First-principles data

Q: What does rev-vdW-DF2 give for the band of the Si-O stretch of OH bonded to Si and Sn (one mode per cell) at the reacting site after the step Sn-O-H* + HfCl4 → Sn-O-HfCl3* + HCl (earlier: SnCl4 binds at O-H and loses Cl as HCl, then H2O replaces the grafted group's Cl with OH, releasing HCl (three times)) on hydroxylated α-cristobalite SiO2(101) (single silanols, 4.9 OH/nm²) (supercell cross-section 1.6 nm²) (remark: such values missed their lab check in r2SCAN+rVV10; the product may have lower forms; less sure, as it couples to atoms that were held)?
A: The harmonic wavenumber is 776 cm-1.